Simulation summary

Task: estimate the SevenNet-l3i5 (machine-learned potential) result for NbWS₃Se (space group C2/m) (remark: doubtful: it includes the strain energy of another functional's geometry).
Answer: formation energy -0.83 eV/atom

Experiment gives PbCO3 (Pnma) a band gap of 4.4 eV.
Q: What does HSE06@PBE give for cerussite (lead(II) carbonate) (space group Pnma)?
A: The computed smallest direct gap is 4.631 eV.

Task: estimate the PBE result for the (010) surface of Pt2Mo-type VNi2 (space group Immm) (3.6 Å film).
Answer: surface energy 2.77 J/m2

When Mg3P2O8 (farringtonite, P21/c) is measured, the refractive index is 1.559 (at 589 nm, greatest principal value).
Q: What does PBEsol give for Mg₃P₂O₈ (space group R3̄m)?
A: The mean electronic relative permittivity is 3.028, the long-wavelength refractive index (mean over directions) is 1.740 and the birefringence (extraordinary less ordinary index) is -0.012.

Task: estimate the PBE result for TaRu₃ (111) (space group Pm3̄m) (8.9 Å thick film).
Answer: computed band gap 0.00 eV

Q: What does HSEsol give for As substituting for C (site 4 of 6) in TiSiC2 (space group P3m1) (1 in 18) (remark: doubtful)?
A: The net spin moment of the cell is 0.500 μB and the largest spin moment on one atom is 0.105 μB.

Q: What does optB88-vdW give for a sheet of BN (space group P-6m2) (2 layers)?
A: The cleavage energy is 0.57 J/m2.

Task: estimate the PBE result for ScNbSi₄ (110) (space group F222) (4.2 Å thick film) (remark: doubtful: it includes the strain energy of another functional's geometry).
Answer: surface energy 1.51 J/m2

Q: What does PBE+D3(BJ) give for a slab model of the (010) surface of PbBi (~13 Å thick, indexed on the ordered crystal's axes, outermost Pb replaced by Sn)?
A: The computed band gap is 0.00 eV.

Task: estimate the LDA result for a neutral N vacancy (next to 2 Si) in ZrSi5N8 (space group I-4) (28-atom cell).
Answer: largest shift of a host atom 0.335 Å

Task: estimate the r2SCAN+D3(BJ) result for the point defect Sbᵢ⁰ in InSbTe₃ (space group R3m) (relative to the pure elements, supercell of 35 atoms) (remark: doubtful: it includes the strain energy of another functional's geometry).
Answer: formation energy 2.21 eV

Q: What does r2SCAN give for the point defect Zn_Ni in dinickel boride (space group I4/mcm) (1 out of 16)?
A: The lattice constant a is 4.959 Å, the lattice constant c is 4.223 Å, the mean distance from the doped site to its 15 nearest neighbours is 2.483 Å and the change in volume per atom is 1.438 %.